formula & symmetry & case & functional & remark & density of states within about 0.2 eV of the Fermi energy [states/eV per atom] \\
\hline
(100) monoclinic PdPt$_{4}$ surface & C2/m & slab thickness = 4.0 Å & DFT-PBEsol & - & 1.821 \\
ScAg & - & (110) film, about 10 Å thick, with Li for the outermost Sc & rev-vdW-DF2 & - & 0.593 \\
cubic W (wolfram) & Im$\bar{3}$m & (111)-oriented surface, slab thickness = 14.6 Å & DFT-PBE & - & 0.426 \\
orthorhombic Bi$_{5}$AlGa$_{4}$ & Imm2 & - & DFT-PBEsol & doubtful & 0.080 \\
(11$\bar{2}$0) rhombohedral AuTlP$_{2}$ surface & R3m & slab thickness = 6.1 Å & PBE+D3 & - & 0.354 \\
monoclinic NiAl (nickel monoaluminide) & C2/m & (100)-oriented surface, slab thickness = 10.7 Å & DFT-PBEsol & - & 0.588 \\
(11$\bar{2}$0) trigonal Nb$_{2}$Hf surface & P$\bar{3}$m1 & slab thickness = 4.7 Å & DFT-PBEsol & doubtful & 1.371 \\
cubic Ru (elemental ruthenium) & Fm$\bar{3}$m & (111)-oriented surface, slab thickness = 19.8 Å & DFT-PBEsol & - & 1.222 \\